First-principles data

Q: What does HSE (33% exact exchange) defect energies in mass-action equations give for ZnO with 10^15.5 lithium dopant atoms per cubic centimetre, synthesized at 1050 °C with the anion share set to 1?
A: The Fermi level at 300 K is 0.487 eV, the log10 of the solubility per cm³ is 20.19 and the supersaturation is -1.35 eV.